Computed values

Calculations on Ca2Ta2O7 in Fd-3m (under 5 GPa pressure) with r2SCAN meta-GGA yield a static permittivity of 50.5. When Ca2Ta2O7 (monoclinic weberite polytype) at ambient pressure is measured, the static permittivity is 22.6 (ceramic, microwave frequency, corrected for porosity). Calculations on BaPdCuAl in R3m with r2SCAN meta-GGA yield an energy of formation of -0.42 eV per atom. With HSE06 hybrid DFT, we obtain for CaLu2SnO6 in R3 a calculated smallest direct gap of 5.166 eV. With r2SCAN meta-GGA, we obtain for CaAu2GaAl in I-4m2 a resistivity times mean free path, ρλ (along c) of 13.79 10⁻¹⁶ Ω m².